Calculated properties

| Formula | Theory | Remark | Reaction energy at infinite separation of the adsorbed species [eV] |
|---|---|---|---|
| Rh(CH₂CHCH)* → Rh* + CH₂CHCH* step on aluminum/rhodium-terminated RhAl(110) | r2SCAN+rVV10//rev-vdW-DF2 | this method puts whole depositions too far uphill | 0.66 |
| splitting of Ta(CH₂)(CH₃)₂Cl₂* into Ta(CH₃)₂Cl₂* and CH₂* on the Al₃Ta(110) surface with aluminum as the outermost layer | rev-vdW-DF2 | this method puts whole depositions too far uphill | -0.58 |